Calculations on H interstitial in amorphous In-Ga-Zn-O (In:Ga:Zn = 1:4:1) (model 4 (174 atoms/cell)) with HSE06 + transition-state theory with r²SCAN prefactors (remark: a learned potential made the glass; the activation energy is too high, to judge by measurements) yield a log10 of the defect's diffusivity in cm²/s (at 100 °C, Fermi level at the conduction band minimum, with trapping at charge -1) of -22.8, a log10 of the defect's diffusivity in cm²/s (at 200 °C, Fermi level at the conduction band minimum, with trapping at charge -1) of -18.3, a log10 of the defect's diffusivity in cm²/s (at 300 °C, Fermi level at the conduction band minimum, with trapping at charge -1) of -15.4 and a log10 of the defect's diffusivity in cm²/s (at 400 °C, Fermi level at the conduction band minimum, with trapping at charge -1) of -13.4.
With PBEsol on HSE06 geometries, we obtain for C on Al's site in alpha-Al2O3 (space group R-3c) (charge +2, spin 1/2, about C1 symmetry, nucleus: Al with 6 O at 1.85 to 1.97 Å, 3.36 Å from the atom with the most spin) (remark: the isotropic part lacks core polarization) an isotropic ²⁷Al hyperfine coupling a of -5.56 MHz and an axial ²⁷Al hyperfine coupling b (A∥ = a + 2b) of 0.51 MHz.
With RPBE//r²SCAN+rVV10, we obtain for the reaction Ge2H6(g) → GeH3* + GeH3* (dissociative adsorption; GeH3 goes to the Si atom and GeH3 to the C atom) at the two atoms of one dimer (bare Si and bare C) on H/Si(001)-(2×1), H-covered everywhere but the reaction site (2.36 nm² slab cell) (remark: not checked against measurements; other bonds change too; the product isn't quite the equation's) a reaction energy (from the separated reactants to the product) of -0.04 eV.
Calculations on Ga on Si's site at the intrinsic stacking fault on (111) in Si (space group Fd-3m) (charge -1, relative to its site in the bulk) with HSE06 on r²SCAN geometries (VASP) (remark: not checked against measurements; may be wrong, to judge by measurements) yield a site energy (0.4 Å from the fault's middle, in hexagonal stacking) of -0.039 eV and a site energy (2.8 Å from the fault's middle, in hexagonal stacking) of -0.035 eV.